Simulation summary

4H-SiC, carbon–chlorine complex (C$_\text{Si}$–Cl$_\text{C}$), 4H polytype, charge +3, on the Si site with 4 C at 1.88 to 1.89 Å and the C site with 4 Si at 1.88 to 1.90 Å, atom: Cl with 3 Si at 2.22 to 2.23 Å and 1 C at 2.49 Å, part of the defect by DFT (r2SCAN) → ground-state Bader charge of Cl -0.88 e
CH3CH2O adsorbed on Rh(111) precovered with 1.9 (EtCp) per nm², 1.57 nm² cell by rev-vdW-DF2 (remark: this method missed its lab check on clean surfaces; the clean surface's cell may differ in width) → weakening of adsorption relative to the clean surface (positive if weaker) 0.23 eV
single-layer WSe$_{2}$ with an amorphous HfO$_{2}$ overlayer, O atom (bonded to 2 Hf at 1.94 to 1.97 Å with an angle of 110°; 3.3 Å from the defect's centre; 1.3 Å into the amorphous HfO2 from the interface) at an O vacancy (charge 0; 4.2 Å into the amorphous HfO2 from the interface) in a stack by HSE06 ΔSCF on HSE06+D3(BJ) geometries (remark: atoms' shifts narrowly missed their lab check; one small model of the interface) → O 1s chemical shift from the average binding energy in the bulk-like region of the amorphous HfO$_{2}$ in the absence of the defect -1.39 eV
dissociation of adsorbed Al(C$_{2}$H$_{5}$)I$_{2}$ into adsorbed AlI$_{2}$ and C$_{2}$H$_{5}$ on Al/Cu-terminated η2-CuAl(001) (axis setting b < c < a) by harmonic transition-state theory on optB88-vdW//rev-vdW-DF2 (remark: the same calculation in rev-vdW-DF2 missed its lab check on barriers) → log10 of the rate constant of the forward reaction in s⁻¹ at 200 °C 6.5, log10 of the rate constant of the forward reaction in s⁻¹ at 300 °C 7.5, log10 of the rate constant of the forward reaction in s⁻¹ at 400 °C 8.2, log10 of the reverse reaction rate per site in s⁻¹ at unit coverages and 300 °C 8.2, log10 of the reactive uptake coefficient per gas-surface collision at T = 300 °C 0.0